crystal; space group; system; method; remark; structural energy difference relative to the Fm-3m form [meV per atom]
Rb2O (rubidium oxide); #166; -; hybrid DFT (HSE06); doubtful: it includes the strain energy of another functional's geometry; 19.08
SrHfF6; #225; R-3 symmetry prior to optimization; rev-vdW-DF2; -; 0.00
Sr2AuP; R3m; -; AM05; doubtful: it includes the strain energy of another functional's geometry; 62.11
PtNiAl2; #119; -; TPSS; doubtful: it includes the strain energy of another functional's geometry; 49.45
Ba2AuAs; R-3m; -; DFT (LDA); -; 106.7
Y2ZnAl; P4/mmm; -; hybrid DFT (HSE06); doubtful: it includes the strain energy of another functional's geometry; 2.25
ZrGe (zirconium monogermanide); #216; -; DFT (LDA); -; 1135
Cu3Al; #139; -; rSCAN; doubtful: it includes the strain energy of another functional's geometry; -12.96
HfPd2Al; I4/mmm; -; LDA (VWN); doubtful: it includes the strain energy of another functional's geometry; 0.11
Ba2AuP; R3m; -; DFT (r2SCAN); -; 28.04
TiCu2Ga; #216; -; WC; doubtful: it includes the strain energy of another functional's geometry; 52.53